First-principles data

At the G0W0@ωB97X-D3(BJ)//ωB97X-D3(BJ) level, gaseous thd (name: the neutral radical of the 2,2,6,6-tetramethyl-3,5-heptanedionato ligand) (remark: not checked against measurements) shows a binding energy of the occupied level numbered 31 from the HOMO, degenerate sets counted once of 32.0 eV.